First-principles data

## L12 FeNi3
r²SCAN+DMFT at 600 K with a fixed double counting, paramagnetic, with an assumed rate for phonons results
DMFT-calculated specific electrical resistance at 600 K: 95 μΩ-cm

## L10 MnGa (space group No. 123)
r²SCAN+DMFT at 600 K with a fixed double counting, paramagnetic, with an assumed rate for phonons results
DMFT-calculated specific electrical resistance at 600 K: 179 μΩ-cm
DMFT Seebeck coefficient at 600 K: 0.6 uV/K

## 6H-Ba3InRu2O9
r²SCAN+DMFT at 600 K, paramagnetic, with an assumed rate for phonons results
DMFT-calculated specific electrical resistance at 600 K: 2380 μΩ-cm

## Co3Zn5 (space group No. 65)
r²SCAN+DMFT at 600 K with a fixed double counting, paramagnetic, with an assumed rate for phonons results
remark: with mostly assumed scattering
DMFT-calculated specific electrical resistance at 600 K: 48 μΩ-cm

## Sc3CoGa5 (space group Amm2)
r²SCAN+DMFT at 600 K with a fixed double counting, paramagnetic, with an assumed rate for phonons results
remark: with mostly assumed scattering
DMFT-calculated specific electrical resistance at 600 K: 117 μΩ-cm
DMFT Seebeck coefficient at 600 K: 7.3 uV/K

## MnNi7 (space group No. 225)
r²SCAN+DMFT at 600 K with a fixed double counting, paramagnetic, with an assumed rate for phonons results
DMFT-calculated specific electrical resistance at 600 K: 37 μΩ-cm

## Zr3NbCo8 (space group R3m)
r²SCAN+DMFT at 600 K with a fixed double counting, paramagnetic, with an assumed rate for phonons results
remark: with mostly assumed scattering
DMFT-calculated specific electrical resistance at 600 K: 57 μΩ-cm
DMFT Seebeck coefficient at 600 K: -3.7 uV/K

## Mn3Co20B6 (space group No. 225)
r²SCAN+DMFT at 600 K with a fixed double counting, paramagnetic, with an assumed rate for phonons results
DMFT-calculated specific electrical resistance at 600 K: 90 μΩ-cm
DMFT Seebeck coefficient at 600 K: -1 uV/K

## ZrMn6Sn6 (space group No. 191)
r²SCAN+DMFT at 600 K with a fixed double counting, paramagnetic, with an assumed rate for phonons results
DMFT-calculated specific electrical resistance at 600 K: 214 μΩ-cm
thermopower S (DMFT, PM phase, 600 K): -1 uV/K

## Ti3MnB4 (space group Pmmm)
r²SCAN+DMFT at 600 K with a fixed double counting, paramagnetic, with an assumed rate for phonons results
remark: with mostly assumed scattering
DMFT-calculated specific electrical resistance at 600 K: 56 μΩ-cm
DMFT Seebeck coefficient at 600 K: -19.6 uV/K

## Fe13Si3 (space group No. 221)
r²SCAN+DMFT at 600 K with a fixed double counting, paramagnetic, with an assumed rate for phonons results
DMFT-calculated specific electrical resistance at 600 K: 152 μΩ-cm
DMFT Seebeck coefficient at 600 K: -15.7 uV/K

## Fe13Pt3 (space group No. 38)
r²SCAN+DMFT at 600 K with a fixed double counting, paramagnetic, with an assumed rate for phonons results
DMFT-calculated specific electrical resistance at 600 K: 77 μΩ-cm
thermopower S (DMFT, PM phase, 600 K): 1 uV/K

## MnCu3 (space group No. 221)
r²SCAN+DMFT at 600 K with a fixed double counting, paramagnetic, with an assumed rate for phonons results
DMFT-calculated specific electrical resistance at 600 K: 86 μΩ-cm
thermopower S (DMFT, PM phase, 600 K): 43 uV/K

## cubic SrVO3 (space group Pm-3m)
r²SCAN+DMFT at 600 K, paramagnetic, with an assumed rate for phonons results
remark: with mostly assumed scattering
DMFT-calculated specific electrical resistance at 600 K: 66 μΩ-cm

## Mg3MnNi8 (space group No. 160)
r²SCAN+DMFT at 600 K with a fixed double counting, paramagnetic, with an assumed rate for phonons results
remark: with mostly assumed scattering
DMFT-calculated specific electrical resistance at 600 K: 48 μΩ-cm
DMFT Seebeck coefficient at 600 K: 1.1 uV/K

## MnCo3Ge2 (space group No. 51), double counting: fixed, bands: r2scan, kelvin: 600
r²SCAN+DMFT at 600 K with a fixed double counting, paramagnetic, with an assumed rate for phonons results
DMFT-calculated specific electrical resistance at 600 K: 122 μΩ-cm
DMFT Seebeck coefficient at 600 K: 2.6 uV/K

## MnFe2Ge3 (space group No. 65)
r²SCAN+DMFT at 600 K with a fixed double counting, paramagnetic, with an assumed rate for phonons results
DMFT-calculated specific electrical resistance at 600 K: 120 μΩ-cm
thermopower S (DMFT, PM phase, 600 K): -4 uV/K

## TbFe4Al8 (space group I4/mmm)
r²SCAN+DMFT at 600 K with a fixed double counting, paramagnetic, with an assumed rate for phonons results
DMFT-calculated specific electrical resistance at 600 K: 110 μΩ-cm

## L12 FePd3 (space group No. 221)
r²SCAN+DMFT at 600 K with a fixed double counting, paramagnetic, with an assumed rate for phonons results
DMFT-calculated specific electrical resistance at 600 K: 89 μΩ-cm

## MnNi2In4 (space group P4/mmm)
r²SCAN+DMFT at 600 K with a fixed double counting, paramagnetic, with an assumed rate for phonons results
DMFT-calculated specific electrical resistance at 600 K: 113 μΩ-cm
DMFT Seebeck coefficient at 600 K: 3.4 uV/K

## Mn2Ga3 (space group No. 213), double counting: fixed, bands: r2scan, kelvin: 600
r²SCAN+DMFT at 600 K with a fixed double counting, paramagnetic, with an assumed rate for phonons results
DMFT-calculated specific electrical resistance at 600 K: 201 μΩ-cm
DMFT Seebeck coefficient at 600 K: 4.1 uV/K

## V7Rh (space group No. 229)
r²SCAN+DMFT at 600 K with a fixed double counting, paramagnetic, with an assumed rate for phonons results
remark: with mostly assumed scattering
DMFT-calculated specific electrical resistance at 600 K: 25 μΩ-cm
DMFT Seebeck coefficient at 600 K: -11.5 uV/K

## TbFe6Sn6 (space group Cmcm)
r²SCAN+DMFT at 600 K with a fixed double counting, paramagnetic, with an assumed rate for phonons results
DMFT-calculated specific electrical resistance at 600 K: 185 μΩ-cm

## FeAlSi (space group No. 64), double counting: fixed, bands: r2scan, kelvin: 600
r²SCAN+DMFT at 600 K with a fixed double counting, paramagnetic, with an assumed rate for phonons results
DMFT-calculated specific electrical resistance at 600 K: 190 μΩ-cm